First-principles data

Q: What does r2SCAN give for Ca2 In1 Mg1 [Fm-3m]?
A: The density of states at the Fermi level is 0.46 per eV per atom.